DFT results

Y2MgCS2 (space group P-3m1), wavelength: 850, thickness: 600, diameter: 5, bias: 1.2, gap: HSE06, bands: hse06; a photodiode's simulation (drift-diffusion, with HSE06's gap and carriers and r²SCAN's spectrum); photodiode 3 dB bandwidth: 18.87 GHz; quantum efficiency under 850 nm illumination: 95 %; bandwidth-efficiency product: 17.97 GHz; photocurrent density at saturation: 12703.4 A/cm²
La2InGaO6 (space group P21/c), wavelength: 193, thickness: 2000, diameter: 50, bias: 3, gap: HSE06, bands: semilocal; a photodiode's simulation (drift-diffusion, with HSE06's gap and AMSET on r²SCAN's bands); photodiode 3 dB bandwidth: 3.98 GHz; quantum efficiency under 193 nm illumination: 100 %; bandwidth-efficiency product: 3.98 GHz; photocurrent density at saturation: 611.6 A/cm²
OsAs2P2 (space group P21/c), wavelength: 980, thickness: 1000, diameter: 20, bias: 1, gap: HSE06, bands: hse06; a photodiode's simulation (drift-diffusion, with HSE06's gap and carriers and r²SCAN+rVV10's spectrum); photodiode 3 dB bandwidth: 13.20 GHz; quantum efficiency under 980 nm illumination: 46 %; bandwidth-efficiency product: 6.14 GHz; photocurrent density at saturation: 1889.4 A/cm²
ZnIn2S4 (space group I-4); a photodiode's simulation (drift-diffusion, with HSE06's gap and AMSET on r²SCAN's bands); photodiode 3 dB bandwidth: 7.32 GHz; bandwidth-efficiency product: 7.32 GHz; photocurrent density at saturation: 361.0 A/cm²; quantum efficiency under 355 nm illumination: 100 %
InSbSe (space group P2/m), wavelength: 980, thickness: 1000, diameter: 20, bias: 1, gap: HSE06, bands: semilocal; a photodiode's simulation (drift-diffusion, with HSE06's gap and AMSET on r²SCAN's bands); photodiode 3 dB bandwidth: 7.48 GHz; quantum efficiency under 980 nm illumination: 97 %; bandwidth-efficiency product: 7.24 GHz; photocurrent density at saturation: 523.7 A/cm²
Ba2GeP2N6 (space group C2221), wavelength: 248, thickness: 2000, diameter: 50, bias: 3, gap: HSE06, bands: semilocal; a photodiode's simulation (drift-diffusion, with HSE06's gap and AMSET on r²SCAN's bands); photodiode 3 dB bandwidth: 0.60 GHz; quantum efficiency under 248 nm illumination: 100 %; bandwidth-efficiency product: 0.60 GHz; photocurrent density at saturation: 58.9 A/cm²
InGeSe3 (space group R-3), wavelength: 470, thickness: 400, diameter: 20, bias: 0.8, gap: HSE06, bands: semilocal; a photodiode's simulation (drift-diffusion, with HSE06's gap and AMSET on r²SCAN's bands); photodiode 3 dB bandwidth: 27.77 GHz; quantum efficiency under 470 nm illumination: 100 %; bandwidth-efficiency product: 27.74 GHz; photocurrent density at saturation: 5774.3 A/cm²
chalcopyrite magnesium germanium arsenide, wavelength: 670, thickness: 2500, diameter: 30, bias: 5, gap: HSE06, bands: semilocal; a photodiode's simulation (drift-diffusion, with HSE06's gap and AMSET on r²SCAN's bands); photodiode 3 dB bandwidth: 26.53 GHz; quantum efficiency under 670 nm illumination: 100 %; bandwidth-efficiency product: 26.42 GHz; photocurrent density at saturation: 3248.9 A/cm²
Sr2LaAlGe2O9 (space group P3m1), wavelength: 248, thickness: 2000, diameter: 50, bias: 3, gap: G0W0, bands: semilocal; a photodiode's simulation (drift-diffusion, with G0W0's gap and AMSET on r²SCAN's bands); photodiode 3 dB bandwidth: 1.14 GHz; quantum efficiency under 248 nm illumination: 13 %; bandwidth-efficiency product: 0.15 GHz; photocurrent density at saturation: 470.6 A/cm²
lead tin oxide PbSn3O8 (space group P2), wavelength: 355, thickness: 2000, diameter: 50, bias: 3, gap: HSE06, bands: semilocal, hole mobility: 12.7; a photodiode's simulation (drift-diffusion from r²SCAN+rVV10 and HSE06, with an input set by hand) (remark: with an input set by hand); photodiode 3 dB bandwidth: 11.02 GHz; quantum efficiency under 355 nm illumination: 100 %; bandwidth-efficiency product: 11.02 GHz; photocurrent density at saturation: 718.5 A/cm²
tritin tetroxide (space group P21/c); a photodiode's simulation (drift-diffusion, with HSE06's gap and AMSET on r²SCAN's bands) (remark: for evenly absorbed light, since the calculation absorbs none); photodiode 3 dB bandwidth: 6.17 GHz; photocurrent density at saturation: 1966.6 A/cm²
spinel cadmium gallate, wavelength: 266, thickness: 1200, diameter: 40, bias: 3, gap: HSE06, bands: semilocal; a photodiode's simulation (drift-diffusion, with HSE06's gap and AMSET on r²SCAN's bands); photodiode 3 dB bandwidth: 21.37 GHz; quantum efficiency under 266 nm illumination: 100 %; bandwidth-efficiency product: 21.37 GHz; photocurrent density at saturation: 2621.3 A/cm²
gallium aluminum nitride GaAlN2 (space group Pmn21), wavelength: 248, thickness: 2000, diameter: 50, bias: 3, gap: HSE06, bands: semilocal, shift: 0.74; a photodiode's simulation (drift-diffusion from r²SCAN+rVV10 and HSE06, with an input set by hand) (remark: with an input set by hand); photodiode 3 dB bandwidth: 23.31 GHz; quantum efficiency under 248 nm illumination: 99 %; bandwidth-efficiency product: 23.04 GHz; photocurrent density at saturation: 2473.3 A/cm²
MgSn2O5 (space group Cc); a photodiode's simulation (drift-diffusion, with HSE06's gap and AMSET on r²SCAN's bands); photodiode 3 dB bandwidth: 16.87 GHz; bandwidth-efficiency product: 16.80 GHz; photocurrent density at saturation: 1795.5 A/cm²; quantum efficiency under 266 nm illumination: 100 %
hafnium oxide (space group Pbca), wavelength: 213, thickness: 1200, diameter: 40, bias: 3, gap: HSE06, bands: semilocal; a photodiode's simulation (drift-diffusion, with HSE06's gap and AMSET on r²SCAN's bands); photodiode 3 dB bandwidth: 4.44 GHz; quantum efficiency under 213 nm illumination: 84 %; bandwidth-efficiency product: 3.73 GHz; photocurrent density at saturation: 2117.7 A/cm²
MgZnGe2As4 (space group I-4), wavelength: 670, thickness: 2500, diameter: 30, bias: 5, gap: HSE06, bands: semilocal; a photodiode's simulation (drift-diffusion, with HSE06's gap and AMSET on r²SCAN's bands); photodiode 3 dB bandwidth: 32.38 GHz; quantum efficiency under 670 nm illumination: 100 %; bandwidth-efficiency product: 32.38 GHz; photocurrent density at saturation: 3357.6 A/cm²
RbCuSe (space group P63/mmc), wavelength: 980, thickness: 1500, diameter: 20, bias: 2, gap: HSE06, bands: hse06; a photodiode's simulation (drift-diffusion, with HSE06's gap and carriers and r²SCAN+rVV10's spectrum) (remark: for evenly absorbed light, since the calculation absorbs none); photodiode 3 dB bandwidth: 3.34 GHz; photocurrent density at saturation: 418.8 A/cm²
Y3In3Sb2O14 (space group C2/m), wavelength: 248, thickness: 2000, diameter: 50, bias: 3, gap: HSE06, bands: semilocal; a photodiode's simulation (drift-diffusion, with HSE06's gap and AMSET on r²SCAN's bands); photodiode 3 dB bandwidth: 4.45 GHz; quantum efficiency under 248 nm illumination: 100 %; bandwidth-efficiency product: 4.45 GHz; photocurrent density at saturation: 527.9 A/cm²
SnSiO4 (space group I41/amd), wavelength: 248, thickness: 2000, diameter: 80, bias: 5, gap: HSE06, bands: semilocal; a photodiode's simulation (drift-diffusion, with HSE06's gap and AMSET on r²SCAN's bands); photodiode 3 dB bandwidth: 1.07 GHz; quantum efficiency under 248 nm illumination: 41 %; bandwidth-efficiency product: 0.44 GHz; photocurrent density at saturation: 300.2 A/cm²
CaIr2P2 (space group P3221); a photodiode's simulation (drift-diffusion, with HSE06's gap and AMSET on r²SCAN's bands); photodiode 3 dB bandwidth: 6.57 GHz; bandwidth-efficiency product: 6.57 GHz; quantum efficiency under 630 nm illumination: 100 %
sodium magnesium hydride Na2MgH4 (space group I4/mmm), wavelength: 248, thickness: 2000, diameter: 50, bias: 3, gap: HSE06, bands: semilocal; a photodiode's simulation (drift-diffusion, with HSE06's gap and AMSET on r²SCAN's bands) (remark: for evenly absorbed light, since the calculation absorbs none); photodiode 3 dB bandwidth: 1.89 GHz; photocurrent density at saturation: 601.0 A/cm²
barium magnesium bismuth antimonide Ba6Mg12Bi11Sb (space group P31m), wavelength: 980, thickness: 1000, diameter: 20, bias: 1, gap: HSE06, bands: hse06; a photodiode's simulation (drift-diffusion, with HSE06's gap and carriers and r²SCAN's spectrum); photodiode 3 dB bandwidth: 9.03 GHz; quantum efficiency under 980 nm illumination: 96 %; bandwidth-efficiency product: 8.69 GHz; photocurrent density at saturation: 712.0 A/cm²
Ga6GeAs4Se5 (space group C2), wavelength: 580, thickness: 500, diameter: 5, bias: 0, gap: HSE06, bands: semilocal; a photodiode's simulation (drift-diffusion, with HSE06's gap and AMSET on r²SCAN's bands); photodiode 3 dB bandwidth: 42.17 GHz; quantum efficiency under 580 nm illumination: 99 %; bandwidth-efficiency product: 41.61 GHz; photocurrent density at saturation: 6590.5 A/cm²
tetragonal yttrium oxyfluoride; a photodiode's simulation (drift-diffusion, with HSE06's gap and AMSET on r²SCAN's bands) (remark: for evenly absorbed light, since the calculation absorbs none); photodiode 3 dB bandwidth: 2.43 GHz; photocurrent density at saturation: 1505.6 A/cm²